First-principles data

| Formula | Space group | Theory | Refractive index for 589 nm light polarised at an angle of 50° to the a-axis | n(589 nm) at 31° from c | Principal refractive index at 589 nm (12° from b) |
|---|---|---|---|---|---|
| KAsClF<sub>3</sub> | #2 | r²SCAN shifted to the HSE06 gap | 1.57 | 1.72 | 1.74 |